GaP:S (F-43m, N_S = 3.9×10²⁰ cm⁻³, 1.56% of P sites), neutral dopants arranged periodically, fixed undoped r2SCAN cell, without spin-orbit interaction; DFT-r2SCAN (remark: not checked against measurements); E_F relative to the CB edge (undoped host, rigid bands, equal number of added electrons): 0.141 eV; g(E_F) of the undoped host in the rigid-band model at equal electron concentration: 4.3e+21 per eV per cm³
Ge-substituted InN (P63mc, In-site dopant fraction 6.25%, dopant concentration 2.0×10²¹ cm⁻³), neutral dopants arranged periodically, fixed undoped r2SCAN cell, without spin-orbit interaction; LAK on r2SCAN geometries (remark: not checked against measurements); Fermi energy measured from the bottom of the conduction band: 2.027 eV
rutile-phase GeO2 (space group P42/mnm) with 3.12% of the O atoms replaced by Cl (2.2×10²¹ cm⁻³), neutral dopants arranged periodically, fixed undoped r2SCAN cell, without spin-orbit interaction; HSE06 on r2SCAN geometries (remark: not checked against measurements); E_F relative to the CB edge (undoped host, rigid bands, equal number of added electrons): 1.595 eV; g(E_F) of the undoped host in the rigid-band model at equal electron concentration: 2.9e+21 per eV per cm³
BP (F-43m) with Si on 3.12% of the B sites (1.3×10²¹ cm⁻³), periodic array of neutral dopants, at the undoped r2SCAN lattice, no spin-orbit coupling; DFT-r2SCAN (remark: not checked against measurements); E_F relative to the CB edge (undoped host, rigid bands, equal number of added electrons): 0.304 eV; g(E_F) of the undoped host in the rigid-band model at equal electron concentration: 6.9e+21 per eV per cm³
crystalline Si3Ge (P-4m2) with 3.8×10²⁰ cm⁻³ of Bi impurities at 3.12% Ge-site occupancy, ordered-alloy model without spin-orbit coupling, periodic arrangement of neutral dopant atoms, undoped bulk r2SCAN cell dimensions; DFT-r2SCAN (remark: not checked against measurements; the Fermi level is uncertain; the sampled k-points may miss some valleys); Fermi energy measured from the bottom of the conduction band: 0.327 eV
Te-substituted InN (P63mc, N-site dopant fraction 6.25%, dopant concentration 2.0×10²¹ cm⁻³), neutral dopants arranged periodically, fixed undoped r2SCAN cell, without spin-orbit interaction; LAK on r2SCAN geometries (remark: not checked against measurements); E_F relative to the CB edge (undoped host, equal number of excess electrons, jellium countercharge): 2.031 eV
P42/mnm SnO2 containing 5.7×10²⁰ I atoms/cm³ in place of 1.04% of the O atoms, dopants neutral and periodically arranged, cell fixed at undoped r2SCAN, Wyckoff site symmetry m, no SOC; LAK on r2SCAN geometries (remark: not checked against measurements; another form is close in energy, and other methods may prefer it); Fermi energy measured from the bottom of the conduction band: 0.847 eV
3C-SiC (F-43m) with S on 3.12% of the C sites (1.5×10²¹ cm⁻³), periodic array of neutral dopants, at the undoped r2SCAN lattice, no spin-orbit coupling; DFT-r2SCAN (remark: not checked against measurements); E_F relative to the CB edge (undoped host, equal number of excess electrons, jellium countercharge): 0.963 eV
P-4m2 InAlP2 doped with 3.4×10^20 cm^-3 Te on P sites (1.56% substitution), ordered-alloy model without spin-orbit coupling, periodic arrangement of neutral dopant atoms, undoped bulk r2SCAN cell dimensions; DFT-r2SCAN (remark: not checked against measurements; the sampled k-points may miss some valleys); Fermi energy measured from the bottom of the conduction band: 0.177 eV
lanthanum-doped cubic SrTiO3 (space group Pm-3m), 12.5% Sr-site substitution, 2.1×10²¹ cm⁻³, neutral dopants arranged periodically, fixed undoped r2SCAN cell, without spin-orbit interaction; LAK on r2SCAN geometries (remark: not checked against measurements; forms that distort the whole host were lower); E_F relative to the CB edge (undoped host, equal number of excess electrons, jellium countercharge): 0.221 eV
heavily tantalum-doped β-Ga2O3 (C2/m) with dopants occupying 4.17% of the gallium sites (1.6×10²¹ atoms/cm³), uncharged dopants in a regular array, each next to 6 oxygen atoms, r2SCAN lattice as before doping, mirror-only site symmetry, SOC ignored; LAK on r2SCAN geometries (remark: not checked against measurements); E_F relative to the CB edge (undoped host, equal number of excess electrons, jellium countercharge): 1.343 eV
MgZnO2 (Pmc21) with In on 6.25% of the Mg sites (1.3×10²¹ cm⁻³), ordered alloy, periodic array of neutral dopants, at the undoped r2SCAN lattice, no spin-orbit coupling; DFT-r2SCAN (remark: not checked against measurements); E_F relative to the CB edge (undoped host, rigid bands, equal number of added electrons): 1.096 eV; g(E_F) of the undoped host in the rigid-band model at equal electron concentration: 2.3e+21 per eV per cm³
HfS2, P-3m1 phase, with 5.56% of S replaced by Br (1.7 × 10^21 cm^-3), bulk layered compound, periodic impurities in the neutral charge state, lattice vectors from r2SCAN+rVV10 before doping, SOC off; HSE06 on r2SCAN+rVV10 geometries (remark: not checked against measurements); E_F relative to the CB edge (undoped host, rigid bands, equal number of added electrons): 0.187 eV; g(E_F) of the undoped host in the rigid-band model at equal electron concentration: 1.5e+22 per eV per cm³
2H-WSe2 (P63/mmc) with Br on 6.25% of the Se sites (2.0×10²¹ cm⁻³), bulk layered crystal, periodic array of neutral dopants, at the undoped r2SCAN+rVV10 lattice, no spin-orbit coupling; r2SCAN on r2SCAN+rVV10 geometries (remark: not checked against measurements; the sampled k-points may miss some valleys); E_F relative to the CB edge (undoped host, equal number of excess electrons, jellium countercharge): 0.291 eV
ZnSe:Br (F-43m, N_Br = 6.9×10²⁰ cm⁻³, 3.12% of Se sites), neutral dopants arranged periodically, fixed undoped r2SCAN cell, without spin-orbit interaction; DFT-r2SCAN (remark: not checked against measurements; the sampled k-points may miss some valleys); E_F relative to the CB edge (undoped host, equal number of excess electrons, jellium countercharge): 1.167 eV
CdTe (F-43m) with I on 6.25% of the Te sites (9.0×10²⁰ cm⁻³), periodic array of neutral dopants, at the undoped r2SCAN+rVV10 lattice, no spin-orbit coupling; DFT-r2SCAN (remark: not checked against measurements; the sampled k-points may miss some valleys); E_F relative to the CB edge (undoped host, equal number of excess electrons, jellium countercharge): 1.143 eV